Computed values

r²SCAN run on MgZrGa2 [P4/mmm], (111) surface finished: work function Φ = 4.2 eV
r²SCAN run on (212) CrCoPt₂ surface [P4/mmm, #123] finished: work function Φ = 4.6 eV
RPBE run on RhBiSb [P21/c], (010) surface finished: work function Φ = 4.3 eV
r²SCAN run on (130) Ti₄O₅ surface [I4/m, #87] finished: work function Φ = 2.2 eV